First-principles data

reaction SiBr* → Br* + Si* on Si-terminated hexagonal MoSi2(10-11) | harmonic transition-state theory on r2SCAN+rVV10//rev-vdW-DF2 (remark: the same calculation in rev-vdW-DF2 missed its lab check on barriers; the surface itself rearranges) | base-10 logarithm of the per-site reverse rate constant in s⁻¹ at 300 °C and unit coverages 3.6
gaseous TaEt, name: ethyltantalum | ωB97M-V//ωB97X-D3(BJ) | Ta 6s component of the MO emptied upon vertical ionization 77 % | Ta 5d component of the MO emptied upon vertical ionization 18 % | RMS radius of the orbital vacated by vertical ionization 1.9 angstrom